oxygen vacancy with 2 incorporated hydrogen atoms near the interface of amorphous Al2O3 on amorphous InGaZnO4 (distance from interface 2 into the amorphous InGaZnO4: 2.5 Å) was studied in HSE06 hybrid DFT (remark: one site in one model; includes a wider rearrangement of the stack; not checked against measurements), where its E_bind(2 H) referenced to free atoms, positive for binding, at EF = EC of a-InGaZnO4 equals 5.45 eV.